Compound, Symmetry, Theory, Formation energy per atom [eV/atom]
tetragonal HgAg2SiTe4, I-42m, PET-OMAD-S (machine-learned potential), -0.05